First-principles data

bilayer with LaOBr on top of BiBrTe by r2SCAN+rVV10 with HSE06 band edges (remark: this method failed a lab check: barrier for holes) -> ΔE_v (BiBrTe relative to LaOBr) 2.02 eV
Cr(110)/fluorite-structured BaF₂(110) by r2SCAN+rVV10 with HSE06 band edges -> E_c − E_F at the interface 3.22 eV
LaLuO₃(100) on a Si₃Ge(110) [diamond structure (100)] substrate, coincidence cell 2 by r2SCAN+rVV10 -> work of separation 1.43 J/m2, minimum atom–atom distance between film and substrate 1.69 angstrom, interface dipole potential step ΔV -1.89 eV
film of NaNO₃(101̄4) on InNbO₄(110) by r2SCAN+rVV10 with HSE06 band edges -> ΔE_v (NaNO₃ relative to InNbO₄) -1.61 eV, ΔE_c (NaNO₃ relative to InNbO₄) -1.34 eV